DFT-r2SCAN run on amorphous oxide of In and Ga in the atomic ratio 1:5, 60 Ga atoms, defect-free quenched configuration #4 (remark: not checked against measurements; a learned potential made the glass) finished: initial-state Ga 1s XPS shift (std. dev. over atoms) = 0.26 eV, lowest Ga 1s binding energy relative to the mean over Ga atoms (initial state) = -0.51 eV, initial-state EB,max − ⟨EB⟩ for the Ga 1s level of these atoms = 0.56 eV
DFT-r2SCAN run on amorphous In-Ga-Zn oxide (In:Ga:Zn = 4:1:1), 12 Ga atoms, defect-free, quenched sample 6 (remark: not checked against measurements; a learned potential made the glass) finished: initial-state Ga 1s XPS shift (std. dev. over atoms) = 0.13 eV, lowest Ga 1s binding energy relative to the mean over Ga atoms (initial state) = -0.28 eV, initial-state EB,max − ⟨EB⟩ for the Ga 1s level of these atoms = 0.14 eV